We ran r²SCAN on monoclinic Mg4Sc3S8 (C2/m) and found that its volume is 19 Å³/atom.
When orthorhombic CuCoGeS4 (Imma) is calculated with r²SCAN, the valence-band separation E_v1 − E_v2 is 0.00 eV.
When orthorhombic Fe2Co (Cmmm) is calculated with r²SCAN, the bare intraband plasma frequency ħω_p is 6.60 eV, the lowest bare plasma energy over all polarisations is 6.51 eV, the first (lowest) plasmon energy is 7.01 eV, the −ε′/ε″ (633 nm) is 0.15, the total solar absorptance of an opaque surface is 36 % and the visible light transmittance of a 10 nm film is 24 %.
We ran r2SCAN+rVV10 on orthorhombic Ag2Ti2P2S11 (Pnma) and found that its barycentre of the filled part of the S 3p band referenced to the valence band edge E_v is -3.24 eV.
When Bi2Ga2Al2O9 (Pbam) is calculated with r²SCAN, the elastic tensor component C44 is 78.8 GPa, the elastic tensor component C55 is 52.3 GPa and the elastic tensor component C66 is 92.7 GPa.
We ran r2SCAN with spin–orbit coupling on C13H16N4O2 (P21212) and found that its energy separation of the spin-split valence bands is 0.00 meV and its spin-orbit-induced spin splitting in the conduction band is 0.00 meV.
We ran r2SCAN shifted to the HSE06 gap on K2Ru(SO4)2·6H2O (P21/c) and found that its refractive index in the long-wavelength limit is 1.54, its high-frequency relative permittivity is 2.38, its optical constant n at 589 nm is 1.55, its long-wavelength Δn is 0.013, its birefringence at 589 nm is 0.013 and its Abbe coefficient is 78.
We ran r²SCAN on the 193Ir Mössbauer spectrum of monoclinic Ac4RhIr2 (C2/m) and found that its δ(Ir) relative to metallic Ir is 2.82 mm/s.